Simulation summary

Calculations on V6MoGe6 [No. 191] with r²SCAN yield a density of 7.26 g/cm³, an energy above competing phases of 71 meV/atom, a cohesive energy of 4.65 eV/atom and a states at Fermi level of 0.72 per eV per atom.
Calculations on Au3NbTe4 [No. 215] with r2SCAN+rVV10 yield a magnetic moment of 0.00 μB per atom.